Computed values

Compound & Case & Functional & Remark & Lutetium dissolution energy (bixbyite Lu$_2$O$_3$ in, monoclinic ZrO$_2$ out) [eV per Lu] \\
\hline
freestanding (101)-oriented tetragonal ZrO$_2$ (P42/nmc) thin film with a thickness of 6 cation layers & Miller indices referred to a 3.6 × 3.6 × 5.2 Å cell, clean surfaces, 2 Lu substituting for Zr and 1 O vacancy per 45 Å² cell, dopants in the central layers & one-shot HSE06 on r2SCAN+rVV10 orbitals and geometries & not checked against measurements; the doped film is only metastable & -0.064 \\